First-principles data

formula, space group, theory, average volume per atom [Å³ per atom]
LiTeO₂Br, #11, r2SCAN+rVV10, 17.1
PaAl2, P6/mmm, r²SCAN, 20.1
hafnium mercury carbide Hf₆Hg₄C₅, #12, r²SCAN, 16.5
Hf6Pd4Pt4Al3Sn3, P-4m2, r²SCAN, 19.1
strontium magnesium silicide SrMgSi, #129, vdW-DF-cx, 25.4
titanium aluminum silicide Ti₃Al₂Si₄, #38, r²SCAN, 14.7
MnZn₁₅Ge₁₆SbAs₂₄P₇, #1, r²SCAN, 22.2
GaZr4P2Te4, P2/m, r²SCAN, 25.7